Calculated properties

orthorhombic Ca2 Ir1 Pt1 Sn4 (space group Amm2) was studied in r²SCAN, where its elastic stiffness constant C11 equals 111 GPa, its elastic stiffness constant C12 equals 88.4 GPa, its elastic stiffness constant C13 equals 41.3 GPa, its elastic stiffness constant C22 equals 150 GPa, its elastic stiffness constant C23 equals 42.6 GPa and its elastic stiffness constant C33 equals 106 GPa.